Task: estimate the DFT (r2SCAN) result for RaLi4Sb2 [R-3m] (+1% biaxial strain in the (0001) plane).
Answer: energy relative to the unstrained cell 1.227 meV/atom and mean in-plane stress, positive in tension 0.750 GPa

Q: What does r2SCAN+SOC give for ZnCuAuTa [F-43m]?
A: The energy of formation is 0.04 eV/atom.

Task: estimate the BEEF-vdW result for BaAu2SnTe2Se2 [C2].
Answer: volume 34.6 Å³/atom

Task: estimate the rVV10 result for WVS2Se2 [P3m1].
Answer: volume 19.6 Å³/atom